{"compound": "interstitial H near the Al₂O₃/Al₀.₂₅Ga₀.₇₅N(0001) interface", "system": "Ga-face (0001) Al₀.₂₅Ga₀.₇₅N against a-Al₂O₃, interface 1, 4.8 Å into the amorphous side, neighbours 1 O (charge +1) or 1 Al (charge -1)", "method": "TASK", "remark": "one site in one model; one charge is only metastable; the H stays a proton, with its electrons on the stack's own atoms; the same calculation in HSE06 missed its lab check", "thermodynamic charge transition level ε(+1/0) referenced to the Al₀.₂₅Ga₀.₇₅N valence band maximum [eV]": 4.47}
{"compound": "N-Si2 dangling bond near the polar Al₀.₂₅Ga₀.₇₅N/Si₃N₄ interfaces", "system": "interface 2, Al₀.₂₅Ga₀.₇₅N (0001̄) (N face)/amorphous Si₃N₄, d = 1.8 Å into the Si₃N₄", "method": "r2SCAN", "remark": "one site in one model; the same calculation in HSE06 missed its lab check", "thermodynamic charge transition level ε(0/-1) referenced to the Al₀.₂₅Ga₀.₇₅N valence band maximum [eV]": 1.14}